First-principles data

According to HSE06, a Si vacancy near the interface of SiO2 on the polar faces of 4H-SiC (model 3) (3.2 Å inside 4H-SiC from interface 1, where its Si face (0001) meets SiO2, site bonded to 4 C) (remark: one site in one model; this method missed its lab check) has a -1/-2 CTL referenced to the 4H-SiC VBM of 1.97 eV, a -1/-2 defect level measured down from the conduction-band bottom of 4H-SiC of 1.16 eV, a (-1/-2) charge transition level above the a-SiO2 VBM of 4.45 eV, a depth of the (-1/-2) defect level below the conduction band edge of amorphous SiO2 of 3.02 eV, a -2/-3 CTL referenced to the 4H-SiC VBM of 2.80 eV and a -2/-3 defect level measured down from the conduction-band bottom of 4H-SiC of 0.34 eV.